First-principles data

1. TiSnNbS6 [Cm]: PBE+D3(BJ) average nearest-neighbor distance at the 3-coordinate S site 2.494 Å
2. InS [C2/m]: PBE+D3(BJ) average nearest-neighbor distance at the 3-coordinate S site 2.590 Å
3. WMoS4 [P21/m]: PBE+D3(BJ) average nearest-neighbor distance at the 3-coordinate S site 2.431 Å
4. NbMo3S8 [Pm]: PBE+D3(BJ) average nearest-neighbor distance at the 3-coordinate S site 2.434 Å
5. HfPt2S6 [C2/m]: PBE+D3(BJ) average nearest-neighbor distance at the 3-coordinate S site 2.450 Å
6. V2TaNbS8 [C2/m]: DFT-LDA average nearest-neighbor distance at the 3-coordinate S site 2.361 Å